Simulation summary

1. AlAs3Ga2 (Cmc21, no. 36), Cmc21 chemical order, 56% hetero-pairs: GGA-PBEsol heat of formation -0.3 eV per atom